* Ta-Mo compound TaMo (Cmmm, no. 65), (010)-oriented surface: the study of adsorption in BEEF-vdW (on RPBE's structures) BEEF-vdW ensemble uncertainty in the O adsorption energy 0.18 eV, BEEF-vdW ensemble uncertainty in the N adsorption energy 0.23 eV, σ_BEEF-vdW(ΔE_ads(N) − ΔE_ads(O)) 0.27 eV
* scandium selenide Sc3Se (Pnma, no. 62), (031)-oriented surface, slab: large: the study of adsorption in BEEF-vdW (on RPBE's structures) BEEF-vdW ensemble uncertainty in the O adsorption energy 0.39 eV
* zinc tin bismuth arsenide ZnSnBiAs (R3m, no. 160), (01-12)-oriented surface: the study of adsorption in BEEF-vdW (on RPBE's structures) BEEF-vdW ensemble uncertainty in the O adsorption energy 0.18 eV
* Y-Pd-Ga compound Y2Pd3Ga4 (Pbcn, no. 60), (110)-oriented surface, slab: large: the study of adsorption in BEEF-vdW (on RPBE's structures) BEEF-vdW ensemble uncertainty in the O adsorption energy 0.39 eV, BEEF-vdW ensemble standard deviation of the CO adsorption energy 0.31 eV, BEEF-vdW ensemble spread of the difference between the O* and CO* binding energies 0.34 eV
* titanium germanide Ti6Ge5 (Ibam, no. 72), (010)-oriented surface: the study of adsorption in BEEF-vdW (on RPBE's structures) BEEF-vdW ensemble uncertainty in the O adsorption energy 0.35 eV
* Mn-Ga compound Mn2Ga5 (P4/mbm, no. 127), (100)-oriented surface: the study of adsorption in BEEF-vdW (on RPBE's structures) BEEF-vdW ensemble uncertainty in the O adsorption energy 0.32 eV, BEEF-vdW ensemble uncertainty in the N adsorption energy 0.32 eV, σ_BEEF-vdW(ΔE_ads(N) − ΔE_ads(O)) 0.22 eV